According to r²SCAN, Li$_3$PaU$_3$S$_8$ in R$\bar{3}$m, No. 166 has a magnetization M of 0.67 Bohr magnetons per atom.
At the r²SCAN level, BaFeN3 in C2/m shows a largest sphere-integrated spin magnetic moment of 2.00 Bohr magnetons.